Computed values

ωB97M-V//ωB97X-D3(BJ) predicts that gaseous Bi(SiH3)3 (name: tris(silyl)bismuth) has an E(cation//cation) − E(cation//neutral) of -1.07 eV.

CCSD(T)//ωB97M-V predicts that the gas-phase reaction BiBr3 + H2O → BiBr2(OH) + HBr (remark: not checked against measurements; the saddle lies below the separated products; the barrier from the reactants' complex may be much higher) has a ΔH‡ (298 K), one step, relative to separated reactants of 56.7 kJ/mol.

harmonic transition-state theory on rev-vdW-DF2 gives the bond scission of adsorbed AlH(CH₃)₂Br that gives AlH(CH₃)Br* and CH₃* on the Al-terminated (110) surface of Al₃Ti (remark: this method missed its lab check on barriers; the saddle is mainly another motion than the bond's breaking) a lg(k_fwd/s⁻¹) at 200 °C of 10.2, a lg(k_fwd/s⁻¹) at 300 °C of 10.6, a lg(k_fwd/s⁻¹) at 400 °C of 10.9 and a log₁₀(k_−1/s⁻¹), reverse step, per site with θ = 1 for each reacting adsorbate, T = 300 °C of 8.8.

HSE06 gives polar o-HfO₂ with 12.5% of the cations replaced by Tb and 3.12% of the O sites left vacant as compensation (cell and ions relaxed to zero stress, single Hf₂₈Tb₄O₆₂ SQS cell, single-domain state, 1 along the long axis, 3 along P measured from the fluorite phase) (remark: not checked against measurements) an elastic stiffness constant C44 of 80 GPa, an elastic stiffness constant C55 of 59 GPa and an elastic stiffness constant C66 of 102 GPa.

r2SCAN+rVV10 gives an N atom (bonded to 3 C, and to Ti of the surface) of intact adsorbed NMe3 on pristine (001) facet of C54-type TiSi₂ (adsorbed at a surface density of 0.64 × 10¹⁴ per cm²) (remark: the thin slab distorts; the surface is metastable, as it has a lower form) a N-C bond distance of 1.48 Å, a distance from adsorbate N to the bonded surface Ti atom of 2.40 Å and a Δz above the uppermost heavy atom of the adsorbate-free surface of 2.5 Å.

PBE0-D3(BJ) predicts that the gas-phase reaction Al(OMe)3 + NH3 → Al(NH2)(OMe)2 + MeOH has an imaginary frequency of the transition state (absolute value) of 922 cm^-1, a TS N-H bond distance (cleaving bond) of 1.411 Å, a TS Al-O bond distance (cleaving bond) of 1.881 Å, a r‡(O···H), forming of 1.143 Å and a r‡(Al···N), forming of 1.898 Å.

r2SCAN-D4//ωB97X-D3(BJ) gives the gas-phase dissociative ionization e⁻ + TaCl4(OiPr) → TaCl3(OiPr) + Cl⁺ + 2 e⁻ (remark: not checked against measurements) a 0 K thermochemical limit for the reaction of 17.06 eV.

rev-vdW-DF2 gives Cl in place of one Si atom in the top plane of the Ni/Si-terminated NiSi(111) surface (axes b < a < c) (remark: metastable, as the impurity lies lower away from the site) a height of Cl relative to the top atomic plane of the clean surface of 0.41 Å, an off-centre displacement of the chlorine atom of 0.57 Å, a Cl–Ni NN distance of 2.31 Å, a net Bader charge of Cl of -0.50 e and a largest shift in a host atom's position of 0.18 Å.

ωB97X-D3(BJ) predicts that the transition structure for formation of BCl₂CH₃ and Al(CH₃)₂Cl via gas-phase ligand exchange of BCl₃ with Al(CH₃)₃ (on the singlet surface) has an incipient Al–Cl bond distance of 2.49 Å and a MBO of the forming Al–Cl bond of 0.34.

ωB97X-D3(BJ) gives gaseous V(SH)⁻ (quartet, anion of: (sulfanyl)vanadium) a harmonic vibrational frequency of mode 1 of 3 (ascending order) of 290 cm^-1, a harmonic vibrational frequency of mode 2 of 3 (ascending order) of 464 cm^-1 and a harmonic vibrational frequency of mode 3 of 3 (ascending order) of 2703 cm^-1.

HSE06 predicts that substitutional lanthanum on the hafnium site in a monoclinic HfO₂(010) capacitor with two Mo(110) electrodes and 5.6 extra oxygen atoms per square nanometer (8.0 angstrom from the electrode's outer atomic plane at interface no. 1, inside monoclinic HfO₂, bonding partners 7 O, 9.4×10¹³ per square centimetre) (remark: one site in one model) has a q at E_F of the electrode of -1 e, a Bader electron transfer from the defect to the electrode of -0.40, a shortest bond length of the La atom, to O of 2.23 Å and a QTAIM atomic charge of La of 2.18 e.

LAK on r2SCAN geometries predicts that an O atom (bonded to 3 In and 1 Ga; 3.54 Å from the defect) at interstitial H (charge +1; as a hydroxyl; nearest metals Zn at 2.5 Å, Zn at 2.5 Å, In at 2.5 Å, Ga at 2.8 Å and Ga at 2.8 Å) in amorphous oxide with a metal composition of In:Ga:Zn = 4:2:3 (remark: such values missed their lab check; a learned potential made the glass) has a ¹⁷O quadrupolar coupling constant C_Q of -2.39 MHz.

r2SCAN+rVV10 predicts that the reaction Hf(MeCp)2Me(OMe) → Hf(MeCp)2(OMe)* + Me* (Hf(MeCp)2Me(OMe) = methoxo(methyl)bis(methylcyclopentadienyl)hafnium) on Cu₂O(100) model of the Cu native oxide, with 5.6 bridging OH sites per nm² (1.43 nm² of surface per supercell) has a Hf–O bond length of the newly formed bond in the product of 2.06 Å and a C–Cu bond length of the newly formed bond in the product of 1.89 Å.

transition-state theory on optB88-vdW//r2SCAN+rVV10 (no better than guessing on published processes) predicts that the initial uptake of bis(tert-butylimido)bis(dimethylamido)molybdenum after the inhibitor butanal (100 Pa; a full layer wherever it stays) on clean Mo(110) vs. amorphous SiO₂ with 4.1 OH/nm² (precursor supplied at 10 Pa) (remark: r2SCAN+rVV10 missed its lab check on sticking probabilities; first steps on ideal surfaces, not a film's selectivity; one patch of a glass that a learned potential made; the slab has a lower form; this approach missed its lab check on selectivity; uptake on Mo(110) may be too low; uptake on SiO2 may be too high) has a log10 of the Mo(110)/SiO₂ uptake rate ratio at 150 °C of -58.9, a log10 of the Mo(110)/SiO₂ uptake rate ratio at 250 °C of -49.8 and a log10 of the Mo(110)/SiO₂ uptake rate ratio at 350 °C of -43.6.

HISS predicts that interstitial Ir in beta-Si3N4 in P63/m (net spin 1 μB at charge -2 and 0 μB at charge -3, in a metastable form at charge -2) (remark: one charge is never the lowest (negative U); the carrier changes its orbital on the way; such barriers missed their lab check, and real ones can be far lower) has a ΔE_b for electron capture, q = -2 (classical, from potential energy curves along the configuration coordinate) of 0.13 eV, an electron capture barrier from Marcus theory (initial charge state -2) of 0.14 eV and a Marcus barrier for hole capture in charge state -3 of 2.10 eV.

transition-state theory on ωB97M-V//PBE0-D3(BJ) predicts that the gas-phase reaction V(NiPr2)4 → VH(NiPr2)3 + iPrN=CMe2 (remark: not checked against measurements) has a lg(k∞/s⁻¹) at T = 200 °C of -9.7, a lg(k∞/s⁻¹) at T = 300 °C of -5.7 and a lg(k∞/s⁻¹) at T = 400 °C of -2.9.

r²SCAN predicts that a regular Si atom (as a self-trapping site) near the interface of HfO2/SiO2 on Si(001) (0.9 Å into the amorphous SiO2 from interface 3, the second interface of SiO2 with HfO2, at a site bonded to 4 O, Fermi level at the VBM of Si) (remark: one site in one model; not checked against measurements) has a formation energy relative to the as-built neutral site at charge 0 of 0.00 eV.

CCSD(T)//PBE0-D3(BJ) gives the gas-phase reaction Ru(EtCp)(dmpd) → Ru(EtCp) + dmpd (dmpd: 2,4-dimethylpentadienyl) (remark: not checked against measurements) a DH_298 (bond dissociation enthalpy) of 541.7 kJ/mol.

harmonic transition-state theory on r2SCAN+rVV10//rev-vdW-DF2 predicts that the splitting of surface-bound SiHCl₃ into surface-bound SiCl₃ and H on the Co/Si-terminated (100) face of CoSi already carrying 7.7 adsorbed oxygen atoms per square nanometer (slab area 1.17 × 10⁻¹⁴ cm² per cell) (remark: the same calculation in rev-vdW-DF2 missed its lab check on clean surfaces' barriers; the surface itself rearranges; the energy of spin polarization is rev-vdW-DF2's; the layer rearranges into a lower form than its reference; an adsorbed state may be short-lived; it may split as it lands; the layer has a lower arrangement that the search missed; counts from the reactant's rearranged layer; the barrier may be too low, as DFT didn't follow the whole path; the slab's lower magnetic state isn't used) has a lg(k_fwd/s⁻¹) at 200 °C of 10.0, a lg(k_fwd/s⁻¹) at 300 °C of 10.4 and a lg(k_fwd/s⁻¹) at 400 °C of 10.7.

r2SCAN+rVV10 predicts that a 5-atom Fe cluster on monolayer WSe2 (lowest form found, unreacted with the surface) (remark: this method missed its lab check) has an energy gain per atom on clustering of isolated adatoms (positive if clustering is favourable) of 1.30 eV, a binding energy of one atom to the rest of the adsorbed cluster, relative to an isolated adatom (positive if bound) of 2.17 eV, a formation energy per metal atom (reference: bulk metal) of 2.31 eV and an E_bind per atom, free-atom reference (positive = stable) of 2.57 eV.

optB88-vdW//rev-vdW-DF2 predicts that SiBr₃* → SiBr₂* + Br* on the Si-terminated TaSi₂(101̄2) surface (remark: the same calculation in rev-vdW-DF2 missed its lab check) has an E_TS − E_IS, with the adsorbed reactant as initial state of 0.16 eV.

r2SCAN+rVV10 gives a Si dangling bond (backed by two Si and one Ge, a model of the Pb1 centre) near the interface of SiO₂ on pseudomorphic Si₀.₇₅Ge₀.₂₅(001) with the in-plane lattice constant of Si (1.0 Å into the Si0.75Ge0.25 from interface 1, total charge 0, reaction: Si-H + HF → Si-F + H2) (remark: one path at one site in one model; the products have a lower arrangement; not checked against measurements) a reverse barrier of 1.49 eV.

ωB97M-V//ωB97X-D3(BJ) predicts that the gas-phase O-loss channel [NbO₂F]⁺ → [NbOF]⁺ + O (remark: not checked against measurements) has a ΔE_diss(0 K) of 3.85 eV.

HSE06 on r2SCAN geometries predicts that an O atom (neighbours Ga at 1.85 Å (which has 5 O), In at 2.09 Å (5 O), In at 2.18 Å (6 O); 3.73 Å from the defect) at an O vacancy (charge +1; the missing O was bonded to 3 In; nearest metals In at 2.0 Å, In at 2.1 Å, In at 2.5 Å, Ga at 3.4 Å and In at 3.4 Å) in amorphous oxide of In and Ga in the atomic ratio 1:1 (remark: not checked against measurements; a learned potential made the glass; this form is never the stable one in HSE06) has an oxygen-17 isotropic hyperfine coupling (HFC) of -33.2 MHz, a principal ¹⁷O hyperfine coupling constant of smallest magnitude of -24.7 MHz, a ¹⁷O hyperfine coupling A_yy (intermediate-magnitude principal value) of -24.8 MHz and a largest-magnitude principal component of the oxygen-17 hyperfine interaction of -50.1 MHz.

r²SCAN predicts that Si substituting for Co at the coincidence interface of Si-terminated CoSi2(111) with bcc Ta(110) (one antisite atom in 1.22 nm², cells matched 5:8 at the surfaces, in-plane twist 24.7°, Ta strains 0.5% and -1.5%) (remark: not checked against measurements; an idealized interface, with no sites tried inside the Ta; the conductor would break within itself first) has a free-surface segregation energy from a substitutional site in bulk CoSi2 (negative if bound) (antisite atom on the Ta fracture surface) of -1.07 eV.

r2SCAN+rVV10//rev-vdW-DF2 gives the reaction 3 Ni(iPr-dad)2(g) + 1/2 [AlCl3]2(g) → Ni3Al(s) + 6 CH3CCH(g) + 9 C2H2(g) + 12 HCN(g) + 39/2 H2(g) + 3 HCl(g) (iPr-dad: 1,4-diisopropyl-1,4-diazabutadiene) (remark: this method missed its lab check, putting depositions too far uphill) a ΔE_elec of reaction of 67.59 eV, a reaction free energy at 200 °C with each gas at 1 bar of 27.17 eV, a reaction free energy at 300 °C with each gas at 1 bar of 20.18 eV and a reaction free energy at 400 °C with each gas at 1 bar of 13.16 eV.

HSE06 on r2SCAN geometries gives GaN (P63mc) with Sn on 2.08% of the Ga sites (9.2×10²⁰ cm⁻³) (periodic array of neutral dopants, at the undoped r2SCAN lattice, no spin-orbit coupling) (remark: this method missed its lab check) a Burstein–Moss shift of the undoped host at the same electron concentration in the rigid-band approximation of 1.324 eV, an optical mass for the same number of electrons added to the frozen bands of the undoped host of 0.406 m0 and a rigid-band unscreened plasma energy of the pristine host at equal electron density of 1.76 eV.

harmonic transition-state theory on r2SCAN+rVV10//rev-vdW-DF2 gives the surface reaction NCCN_ads → CCN_ads + N_ads on single-crystal Ir(111) (remark: the same calculation in rev-vdW-DF2 missed its lab check on barriers) a lg(k_fwd/s⁻¹) at 200 °C of 4.2, a lg(k_fwd/s⁻¹) at 300 °C of 5.7, a lg(k_fwd/s⁻¹) at 400 °C of 6.8 and a log₁₀(k_−1/s⁻¹), reverse step, per site with θ = 1 for each reacting adsorbate, T = 300 °C of -4.9.

HSE06 gives Ti migration by the vacancy mechanism in zinc-blende InP in F-43m (path: the lowest for long-range travel, on In's site, paired with a vacancy of In, charge -2) (remark: the same calculation in r2SCAN missed its lab check) a lowest principal value of the elastic dipole difference, saddle point minus orientation-averaged ground state (positive = expansive) of -2.9 eV, a second-largest eigenvalue of the migration dipole tensor P_sad − ⟨P_gs⟩, ground state averaged over its orientations, positive sign for dilation of -0.6 eV and a maximum eigenvalue of the elastic dipole difference P_saddle − ⟨P_gs⟩, with ⟨ ⟩ the average over orientations (positive = expansive) of 4.0 eV.

harmonic transition-state theory on r2SCAN+rVV10//rev-vdW-DF2 gives the surface reaction CCH₂CH₂CO_ads → CCHCH₂CO_ads + H_ads on single-crystal Ru(0001) (remark: the same calculation in rev-vdW-DF2 missed its lab check on barriers) a lg(k_fwd/s⁻¹) at 200 °C of 9.2, a lg(k_fwd/s⁻¹) at 300 °C of 9.8, a lg(k_fwd/s⁻¹) at 400 °C of 10.3 and a log₁₀(k_−1/s⁻¹), reverse step, per site with θ = 1 for each reacting adsorbate, T = 300 °C of 8.1.

scalar-relativistic PBE0 gives an isolated pair of neutral C and Al atoms (lowest electronic state found, relative to the separate atoms) (remark: not checked against measurements) a pair interaction energy at an interatomic distance of 0.3 Å of 866.3 eV, a pair interaction energy at an interatomic distance of 0.35 Å of 608.2 eV, a pair interaction energy at an interatomic distance of 0.4 Å of 433.9 eV, a pair interaction energy at an interatomic distance of 0.45 Å of 314.6 eV, a pair interaction energy at an interatomic distance of 0.5 Å of 232.0 eV and a pair interaction energy at an interatomic distance of 0.6 Å of 132.9 eV.

HSE06 gives the Niᵢ defect in disilicon dinitride oxide in Cmc2₁ (using elemental reference phases for the atomic chemical potentials) (remark: a lower state may be missing; a hybrid suits this metal reservoir poorly; not checked against measurements) a defect formation enthalpy with the Fermi energy at midgap of 2.34 eV, an equilibrium charge state for a mid-gap Fermi level of 1 e, an E_f(q = +2, E_F = E_VBM) of -2.25 eV, an E_f(q = +1, E_F = E_VBM) of -0.96 eV, an E_f(q = 0, E_F = E_VBM) of 3.35 eV and an E_f(q = -1, E_F = E_VBM) of 8.16 eV.